InGaZnO4 in a low-density amorphous state at 5.24 g/cm³, O atom (bonded to 1 In and 3 Zn; 3.82 Å from the defect) at interstitial H (charge -1; as H on metal; nearest metals Ga at 1.6 Å, Zn at 2.4 Å, Zn at 2.4 Å, Zn at 2.8 Å and In at 3.0 Å)
functional: DFT-r2SCAN
remark: such values missed their lab check; a learned potential made the glass; usually not the lowest form at this charge
C_Q(¹⁷O): 1.38 MHz
quadrupolar asymmetry: 0.39